exit-channel complex of the gas-phase TiI4 + Ga(CH3)3 → Ti(CH3)I3 + Ga(CH3)2I ligand exchange, calculated as a singlet / ωB97X-D3(BJ) / Ga-I distance (bond that the reaction forms) 2.66 Å / Ga-I Mayer bond order (bond that the reaction forms) 0.54